crystal & space group & case & lab value & functional & remark & result \\
\hline
Co5PdGe3 & Amm2 & - & - & DFT-PBEsol & - & density of electronic states g(E) within roughly 0.2 eV on either side of the Fermi level 0.938 states/eV per atom; spin polarization near the Fermi level -52.93 %; largest on-site spin moment 1.125 Bohr magnetons \\
Pd3Au2AgPb2 & Amm2 & - & - & DFT-r2SCAN & - & atomic volume 18.6 A^3/atom \\
SrRu2O6 & No. 162 & - & - & SOGGA11 & - & atomic volume 14.6 A^3/atom \\
NbRuCoIr & No. 216 & - & - & DFT-r2SCAN & - & net magnetic moment μ 0.75 μB/atom \\
Kr & No. 166 & - & - & PET-OMAD-S+D3(BJ) (machine-learned potential) & - & atomic volume 131.5 A^3/atom \\
CrTeO6 & No. 123 & - & - & CHGNet 0.3.0 (machine-learned potential) & - & elastic constant C44 39.94 GPa; VRH Poisson's ratio 0.247; longitudinal sound velocity v_l (polycrystalline) 7.551 km s⁻¹; shear sound speed (polycrystalline) 4.375 km s⁻¹; Debye characteristic temperature from elastic data 608.2 K \\
LaNi2Ge2 & I4/mmm & - & - & DFT-PBEsol & - & atomic volume 16.9 A^3/atom \\
Hf5Ir4Co & No. 123 & - & - & PBEsol+DMFT & not the ground state & maximum PM-phase persistent d-shell moment 0.975 Bohr magnetons; maximum instantaneous local moment of a d shell 1.628 Bohr magnetons \\
LiSc2NbO6 & No. 146 & - & - & AM05 & doubtful: it includes the strain energy of another functional's geometry & formation energy from the elements -3.11 eV per atom \\
BaPd5 & No. 191 & - & - & LAK & - & density of electronic states g(E) within roughly 0.2 eV on either side of the Fermi level 0.868 states/eV per atom \\
Ta2Pt9Ni & No. 123 & - & - & DFT-HSE06 & - & theoretical band gap 0.00 eV \\
NiB4 & No. 166 & - & - & PBEsol+DMFT & - & theoretical band gap 0.00 eV \\
BaAgPO4 & No. 82 & - & - & DFT-r2SCAN & - & atomic volume 18.7 A^3/atom \\
Nb2Co2SiGe & No. 115 & +1.2% uniaxial deformation along [001] & - & DFT-HSE06 & - & theoretical band gap 1.64 eV \\
Hg3ZnS4 & No. 38 & at the lattice parameters of Hg3ZnSe4 & - & DFT-PBEsol & - & mean nearest-neighbour distance 2.544 Å; mean S-site bond distance (CN = 4) 2.608 Å \\
FrRb2SbTe4 & No. 121 & - & - & DFT-HSE06 & - & ρ 4.497 g/cm^3; mean nearest-neighbour distance 3.101 Å; a 8.965 Å; cell length c 9.428 Å; mean Sb-site bond distance (CN = 4) 2.727 Å \\
C3H8ClNO4 & No. 14 & 4 GPa & - & r2SCAN+D3(BJ) & doubtful & m_h* (harmonic average over directions) 3.448 m_0 \\
CoNi2Ga & No. 123 & - & - & HISS & - & theoretical band gap 0.00 eV \\
KCd2Ge2As3 & No. 166 & - & - & MACE-MPA-0 (machine-learned potential) & - & atomic volume 27.5 A^3/atom \\
BaB2GeO6 & No. 148 & - & - & SCAN & doubtful & m_h* (harmonic average over directions) 2.303 m_0 \\
Lu2S3 & R-3m & -1% biaxial strain in the (0001) plane & unstrained Lu2S3 (corundum, R-3c): density 6.26 g/cm³ & HSE06+D3 & - & a 3.865 Å; cell length c 29.13 Å; ρ 5.899 g/cm^3; mean nearest-neighbour distance 2.616 Å; distance from lutetium to the closest atom in its first coordination shell 2.557 Å; longest Lu–X distance (X = first-shell neighbor) 2.852 Å \\
InAl3PSb3 & No. 25 & - & - & SOGGA11 & - & shear sound speed (polycrystalline) 2.029 km s⁻¹; Debye characteristic temperature from elastic data 223.2 K \\
LaHfSbO6 & No. 149 & +1% (11-20) biaxial strain, out-of-plane dimension fixed & - & DFT-r2SCAN & - & theoretical minimum direct band gap 4.046 eV \\
TiPtO4 & No. 12 & - & - & rev-vdW-DF2 & without LO-TO splitting & maximum zone-center phonon frequency (no LO-TO splitting) 594 cm⁻¹ \\